Simulation summary

- InGaZnO4 (P2/m), Co on Ga's site, Ga and Zn ordered in rows, charge -1, spin 3/2, about Cs symmetry, nucleus: Co with 5 O at 2.00 to 2.26 Å, part of the defect and with the most spin: PBEsol on HSE06 geometries (remark: not checked against measurements) e²Qq/h (⁵⁹Co) -72.4 MHz
- hafnium silicate (HfSiO₄) (I4₁/amd), cobalt-for-hafnium substitution, charge 0, spin 5/2, about Cs symmetry, nucleus: Co with 6 O at 1.98 to 2.12 Å, part of the defect and with the most spin: r²SCAN on HSE06 geometries (remark: not checked against measurements) e²Qq/h (⁵⁹Co) 123 MHz
- 3C-silicon carbide (F4̄3m), cobalt-for-silicon substitution, 3C polytype, charge -1, spin 2, about D2d symmetry, nucleus: Co with 4 C at 1.99 Å, part of the defect and with the most spin: PBEsol on HSE06 geometries (remark: not checked against measurements; not a gapped ground state in this method) e²Qq/h (⁵⁹Co) 32.9 MHz